DFT results

WMo8 in I4/mmm, No. 139, V_{Mo}[0] (next to 8 Mo), supercell of 27 atoms, under tungsten-rich conditions
functional: BEEF-vdW
remark: doubtful: it includes the strain energy of another functional's geometry
formation energy: 2.96 eV

Ga10AlInSb8As4 in P1, No. 1
functional: DFT (r2SCAN)
remark: doubtful: the gap is so narrow that the bands may be inverted
hole mass (harmonic mean over directions): 0.056 m_e

Pt2Ni3Al5 in P2/m, No. 10, (110) surface, film thickness 10.9 Å
functional: mBEEF
density of states within about 0.2 eV of the Fermi level: 0.430 states/eV per atom

TiCr2Mn in F-43m, No. 216, Mn_{Cr}[0] (next to 4 Cr and 4 Mn), calculated in a cell of 32 atoms
functional: hybrid DFT (HSE06)
density of states within about 0.4 eV of the Fermi level: 0.589 states/eV per atom

RuCo2Ag in P3m1, No. 156, (11-20) surface, film thickness 3.9 Å
functional: PBEsol+DMFT
computed band gap: 0.00 eV

PdPtGe in I-4m2
functional: DFT (PBEsol)
remark: without LO-TO splitting
highest zone-center phonon frequency: 231 cm⁻¹

BiInNi2O6 in R3, No. 146, Pb_{Bi}, 1 of 4 replaced
functional: hybrid DFT (HSE06)
density of states within about 0.4 eV of the Fermi level: 0.082 states/eV per atom
spin polarisation near the Fermi level: 99.89 %
net spin moment of the cell: 15 μB
largest spin moment on one atom: 1.745 μB

Sr2Cu4GeAs3 in P-4m2, No. 115, V_{Sr}[0], 30-atom supercell, elemental reference states
functional: DFT (r2SCAN)
formation energy: 3.81 eV